At the r2SCAN+rVV10 level, Ca3GeI8 (space group R-3m) shows an IE (monolayer) of 6.46 eV, a χ (monolayer) of 3.19 eV, a layer height h from lowest to highest nucleus of 3.59 Å, a relaxation strain of the exfoliated layer of 0.0 %, a centre-to-centre layer separation in the crystal of 6.98 Å and a shortest interlayer contact of 4.25 Å.
At the r²SCAN level, the (100) facet of orthorhombic La2InSi2 (space group Pbam, orthorhombic) (a half layer of La termination above Si) shows a vacuum work function of 2.60 eV.
According to r2SCAN+rVV10, a configurationally random alloy of Sb1.25Cr0.75S3 (space group P1, triclinic) (remark: The cell didn't keep the structure that is given, since its atoms moved up to 1.1 Å from their sites, so its values are those of a distorted form) has an atomic volume of 22.2 Å^3/atom.
According to r2SCAN with HSE06 band edges, nitrogen at the oxygen position in B-type Sc2O3 (site 2a: 0 0 0) (remark: further charges may be stable) has a (3+/2+) level relative to the valence band maximum of 1.19 eV, a (3+/2+) level's depth below the conduction band minimum of 4.04 eV, a (2+/0) level relative to the valence band maximum of 1.36 eV, a (2+/0) level's depth below the conduction band minimum of 3.87 eV, a (0/-) level relative to the valence band maximum of 1.65 eV and a (0/-) level's depth below the conduction band minimum of 3.58 eV.
At the HSE level, the zinc–fluorine complex (Zn_In–F_O) in c-In2O3 shows an E_bind (energy released on pairing) for (F_O–Zn_In)^+ from F_O^+ + Zn_In^0 of 0.42 eV and an E_bind (energy released on pairing) for (F_O–Zn_In)^0 from F_O^+ + Zn_In^- of 0.73 eV.
At the r2SCAN with HSE06 band edges level, fluorine at the oxygen position in tetragonal Ba2MgGe2O7 (space group P-42_1m, tetragonal) (Wyckoff position 4e (0.36, 0.86, 0.73), at the chemical potential limit most favorable to the defect) shows an E_form at the VBM (q = +1) of -2.23 eV, an E_form at the VBM (q = 0) of 1.84 eV and an E_form at the VBM (q = -1) of 5.55 eV.
According to r2SCAN with HSE06 band edges, rhenium at the hafnium position in ferroelectric orthorhombic HfO2 has a number of unpaired spins in charge state -3 of 0.00.
According to DD-RSH-CAM, a vacancy on the oxygen sublattice in YAP (YAlO3) (Wyckoff 4c, x = 0.48, y = 0.25, z = 0.58) (remark: further charges may be stable) has a ZPL position for electron capture by a center of charge +2 of 4.50 eV, a dFC (electron capture, initial charge state +2) of 1.30 eV, a ⟨ħω⟩ (e⁻ capture, initial q = +2) of 66 meV, a lower bound to the Huang-Rhys S factor for electron capture at a centre in charge state +2 of 19.8, a classical NMP barrier (e⁻ capture, initial charge state +2) of 1.97 eV and an emission peak energy for radiative electron capture in charge state +2 of 3.20 eV.
According to r²SCAN, the (110) facet of monoclinic La5Ir2 (space group C2/c, monoclinic) (a half layer of La termination above a half layer of La and Ir) has a vacuum work function of 2.62 eV.
At the r2SCAN with HSE06 band edges level, an oxygen self-interstitial in hexagonal CuAuGa2O4 (space group P-6m2, hexagonal) (growth conditions giving the lowest defect formation energy) (remark: further charges may be stable) shows an E_form at the VBM (q = 0) of 1.36 eV and an E_form at the VBM (q = -1) of 2.87 eV.
At the r2SCAN+rVV10 level, the (110) facet of cubic Cs2IrCl6 (space group Fm-3m, cubic) (2 Cl termination above Cs2IrCl2) shows a surface relaxation Δz of the outer Cl atoms (relative to the slab center, outward positive) of -0.05 Å.
At the r²SCAN level, the (001) facet of monoclinic SrMgP3O2N5 (space group P2_1/c, monoclinic) (P termination above 2 N) shows a surface formation energy of 1.50 J/m².
At the r2SCAN with HSE06 band edges level, a vacancy on the silicon sublattice in tetragonal Ag4SiO4 (space group P4_2/n, tetragonal) (host decomposition products as atomic reservoirs) (remark: further charges may be stable) shows an E_form at the VBM (q = +1) of 3.40 eV, an E_form at the VBM (q = 0) of 4.13 eV, an E_form at the VBM (q = -1) of 4.96 eV, an E_form at the VBM (q = -2) of 5.50 eV, an E_form at the VBM (q = -3) of 7.20 eV and an E_form at the VBM (q = -4) of 9.64 eV.
At the r2SCAN with HSE06 band edges level, a hydrogen interstitial defect in trigonal CaTiTeO6 (space group P312, trigonal) (growth conditions giving the lowest defect formation energy) shows a formation energy for EF in the middle of the band gap of -0.33 eV.
According to DD-RSH-CAM, W on Nb's site in monoclinic AlNbO4 (space group C2/m) has a (+/0) level relative to the valence band maximum of 3.99 eV and a (+/0) level's depth below the conduction band minimum of 2.24 eV.
At the HSE level, the hydrogen–sulfur complex (H_i–S_O) in monoclinic Ga2O3 (remark: S_O–H_i(+5) may not be converged; the host may rearrange around S_O–H_i(+5)) shows a (5+/3+) level relative to the valence band maximum of 0.94 eV and a (5+/3+) level's depth below the conduction band minimum of 3.24 eV.